According to MACE-MPA-0 (machine-learned potential), the Ni-Ag-Pb compound Ni2AgPb in Fm-3m, no. 225 has a ΔE_f of 0.21 eV per atom. At the MACE-MPA-0 (machine-learned potential) level, the V-Nb-Mo-Al compound VNb3Mo3Al in R3, no. 146 shows a ΔE_f of -0.12 eV per atom.